Computed values

When Cd dissolved in cubic nickel disilicide (space group No. 225) (element-rich limits at μ$_i$ = μ$_i$(pure element) or where a vacancy formation energy reaches zero, other compounds neglected) is calculated with DFT-r2SCAN (remark: this method missed its lab check; this route is in doubt), the equilibrium activation energy for diffusion by the Si vacancy mechanism, relative to its most stable site (Ni-rich limit) is 1.38 eV and the equilibrium activation energy for diffusion by the Si vacancy mechanism, relative to its most stable site (Si-rich limit) is 1.55 eV. When a surface O atom (bonded to Ga and 2 Zn; 2.8 Å below the adsorbate-free surface's top heavy atom) beside intact adsorbed (3-dimethylaminopropyl)dimethylindium on amorphous InGaZnO$_4$ with a surface OH density of 6.9 nm⁻² (surface coverage 0.86 nm⁻²) is calculated with r2SCAN on r2SCAN+rVV10 geometries (remark: one small patch, and a learned potential made the glass; the surface is metastable, as it has a lower form; partly dissociated, with a bond stretched by over 18%; a bond of the surface opens), the O Bader charge (ground state) is -1.26 e and the Q$_{Bader}$ of O (final state, incl. core-hole charge) is -0.77 e. We ran G0W0@ωB97X-D3(BJ)//ωB97X-D3(BJ) on gaseous MoCl2Br (name: bromodichloromolybdenum) (remark: not checked against measurements) and found that its vertical ionization energy from occupied level 13 (counted from the HOMO, degenerate levels as one) is 14.0 eV, its vertical ionization energy from occupied level 14 (counted from the HOMO, degenerate levels as one) is 24.3 eV and its vertical ionization energy from occupied level 15 (counted from the HOMO, degenerate levels as one) is 25.0 eV. When the reaction W(C6H6)2* → W(C6H6)* + C6H6* on W(110) is calculated with harmonic transition-state theory on rev-vdW-DF2 (remark: this method missed its lab check on barriers; an adsorbate's ring lies on the surface, and has nearly left its metal; the path may rise further; only an estimate, as no saddle converged), the log10 of the reverse rate constant in s⁻¹ at 300 °C, per site at unit coverages is -33.2. We ran DFT-PBEsol on wurtzite-structure GaN containing 4.17 at.% beryllium and 4.17 at.% germanium relative to total cations (zero stress, one Ga$_{44}$Be$_2$Ge$_2$N$_{48}$ special quasirandom structure (SQS)) (remark: not checked against measurements) and found that its k_t² is 1.3 %. We ran RPBE//r2SCAN+rVV10 on the removal of one surface atom as LaF3(g) on rearranged fluorinated (0001) surface of hexagonal La$_2$O$_3$, with F, after O → 2 F exchange at 3.3 O per nm² (1.20 nm² surface cell) (remark: not checked against measurements; a rebuilt layer, which a real surface needn't reach; an upper bound; the slab may be too thin) and found that its energy of removal at the most favourable site found, using surface ligands where any are needed is 2.07 eV. We ran transition-state theory on rev-vdW-DF2//r2SCAN+rVV10 on the reaction SiH3* → SiH2* + H* (decomposition of an adsorbed fragment; the group's H moves to a surface Ga atom that is two bonds from its site, and its Si atom bonds to a surface Sb atom that is bonded to its site) at two bonded surface atoms (Ga-SiH3 and Sb-H) on otherwise adsorbate-free GaSb(110) surface (1.58 nm² surface cell) (remark: r2SCAN+rVV10 missed its lab check on barriers) and found that its log10 k (k in s⁻¹) at 400 °C is 2.7, its log10 k (k in s⁻¹) at 550 °C is 4.4 and its log10 k (k in s⁻¹) at 700 °C is 5.6. We ran PBEsol (partly with r2SCAN force constants) + T-matrix and Boltzmann transport on B on P's site in zinc-blende InP (space group F-43m) (neutral, 2 unpaired electrons, 1e20 defects/cm³) (remark: the same calculation in r2SCAN missed its lab check; leaves out scattering by the defect's spin or reorientation; rough, as its electronic state depends on the k-points; sensitive to a small gap between the defect's levels) and found that its mean phonon-defect scattering rate at 0.5 THz (force-constant perturbation only) is 0.14 ns⁻¹, its mean phonon-defect scattering rate at 1 THz (force-constant perturbation only) is 6.5 ns⁻¹, its mean phonon-defect scattering rate at 1.5 THz (force-constant perturbation only) is 61 ns⁻¹, its mean phonon-defect scattering rate at 2 THz (force-constant perturbation only) is 72 ns⁻¹ and its mean phonon-defect scattering rate at 3 THz (force-constant perturbation only) is 6.0 ns⁻¹. When Sn(CH$_3$)$_4$ + SiH$_2$Cl$_2$ → Sn(CH$_3$)$_3$Cl + SiH$_2$ClCH$_3$ (gas-phase ligand exchange) is calculated with ωB97X-D3(BJ), the r(Sn–C) of the reacting bond in the first reactant is 2.14 Å, the MBO of the reacting Sn–C bond in reactant 1 is 1.02, the Sn Hirshfeld charge (first reactant) is 0.52 e, the reacting Si-Cl bond distance in reactant 2 is 2.04 Å, the Mayer bond index for the Si-Cl bond that reacts in the second reactant is 1.18 and the Si Hirshfeld charge (reactant 2) is 0.35 e. When Zn$_2$SnO$_4$ (P$_{4122}$) doped with Mo on 3.12% of the Zn sites (7.7×10²⁰ cm⁻³) (neutral impurity under periodic boundary conditions, site surrounded by 6 O, cell held at the undoped r2SCAN lattice, without spin-orbit coupling) is calculated with DFT-r2SCAN (remark: not checked against measurements), the computed centroid of the majority-spin Mo d-derived in-gap level, measured from the valence band maximum is 1.74 eV, the computed lower band edge of the majority-channel Mo d gap level with respect to the VBM is 1.55 eV, the computed upper edge of the majority-spin molybdenum d level in the band gap above the valence-band maximum is 1.88 eV, the occupancy of the majority-spin in-gap Mo d level is 100 % and the Mo character of the majority spin in-gap Mo d level is 79 %. When an O atom (neighbours Ga at 1.84 Å (which has 5 O), Ga at 1.85 Å (4 O), Ga at 1.94 Å (5 O), Ga at 2.30 Å (5 O)) in amorphous Ga-Zn oxide (Ga:Zn = 5:1) (defect-free, quenched sample 2, 1 eV broadening, energy scale calibrated to ZnO's measured peak) is calculated with LAK with a full core hole on r2SCAN geometries (remark: not checked against measurements; a learned potential made the glass), the O K-edge XAS peak cross-section (1st of 3 peaks) is 1.09 Mb, the X-ray absorption cross-section σ at the 2nd of 3 O K-edge peaks is 0.96 Mb and the peak absorption cross section σ$_{peak}$ at the oxygen K edge (3rd peak out of 3) is 0.44 Mb. When SiHCl$_3$* → SiHCl$_2$* + Cl* on Si-terminated C54-TiSi$_2$(111) with preadsorbed N(CH$_3$)$_2$ at 3.7 nm⁻² (surface cell area 1.36 nm²) is calculated with harmonic transition-state theory on r2SCAN+rVV10//rev-vdW-DF2 (remark: the same calculation in rev-vdW-DF2 missed its lab check on clean surfaces' barriers; the barrier may be too high, as the path starts above the reactants' lowest state; the surface itself rearranges; only an estimate, as no saddle converged), the lg(k$_{fwd}$/s⁻¹) at 200 °C is -0.8, the lg(k$_{fwd}$/s⁻¹) at 300 °C is 1.3, the lg(k$_{fwd}$/s⁻¹) at 400 °C is 2.8 and the common logarithm of the reaction probability per surface collision from the gas phase at 300 °C, layer blocking not included is -11.4.